{"compound": "Zn₉Pd₂Sr", "space_group": "I4₁/amd, #141", "method": "r2SCAN meta-GGA", "average Sr Bader charge [e]": 1.37, "average Pd Bader charge [e]": -0.83, "average Zn Bader charge [e]": 0.03}